Computed values

Task: estimate the r²SCAN result for TiMoGe [Pmmn].
Answer: minimum Ti–Ge interatomic distance 2.59 Å and minimum Mo–Ge interatomic distance 2.64 Å

Task: estimate the r²SCAN result for V<sub>4</sub>Mo<sub>5</sub> [C2/m].
Answer: minimum V–Mo interatomic distance 2.63 Å and shortest Mo–Mo distance 2.64 Å

Q: What does r²SCAN give for Nb2PdCu [P4/mmm]?
A: The shortest Nb–Nb distance is 2.75 Å and the minimum Pd–Cu interatomic distance is 2.75 Å.

Task: estimate the r2SCAN+U result for monoclinic Ca2CrRuO6 [C2/m].
Answer: minimum Ru–O interatomic distance 1.94 Å, minimum Cr–O interatomic distance 1.95 Å and minimum Ca–O interatomic distance 2.31 Å

Task: estimate the r²SCAN result for Ti<sub>6</sub>Mn<sub>5</sub>Co [Immm].
Answer: minimum Ti–Mn interatomic distance 2.57 Å and minimum Ti–Co interatomic distance 2.59 Å

Task: estimate the r²SCAN result for Ni<sub>5</sub>Pt<sub>6</sub>Sn [Immm].
Answer: minimum Ni–Pt interatomic distance 2.58 Å and minimum Pt–Sn interatomic distance 2.72 Å

Q: What does r²SCAN give for Li<sub>2</sub>Sb(CO<sub>3</sub>)(PO<sub>4</sub>) [P2<sub>1</sub>/m]?
A: The minimum C–O interatomic distance is 1.24 Å, the minimum P–O interatomic distance is 1.51 Å, the minimum Li–O interatomic distance is 1.98 Å and the minimum Sb–O interatomic distance is 2.11 Å.

Task: estimate the r2SCAN+rVV10 result for LiSr<sub>2</sub>CeTe<sub>4</sub> [P2/m].
Answer: minimum Li–Te interatomic distance 3.13 Å, minimum Ce–Te interatomic distance 3.16 Å and minimum Sr–Te interatomic distance 3.29 Å

Task: estimate the r²SCAN result for Zr<sub>3</sub>RhAu<sub>2</sub>Al<sub>3</sub> [P-62m].
Answer: minimum Rh–Al interatomic distance 2.62 Å, minimum Au–Al interatomic distance 2.63 Å and minimum Zr–Rh interatomic distance 2.76 Å

Q: What does r²SCAN give for PdAuIn4 [P4/mmm]?
A: The minimum Pd–In interatomic distance is 2.77 Å and the minimum Au–In interatomic distance is 2.84 Å.

Task: estimate the r2SCAN+rVV10 result for CuC<sub>3</sub>N<sub>7</sub>H<sub>4</sub> [P-1].
Answer: minimum C–H interatomic distance 1.08 Å, shortest N–N distance 1.14 Å, minimum C–N interatomic distance 1.33 Å and minimum Cu–N interatomic distance 1.96 Å

Q: What does r²SCAN give for ScCoIn [Pnma]?
A: The minimum Co–In interatomic distance is 2.61 Å and the minimum Sc–Co interatomic distance is 2.67 Å.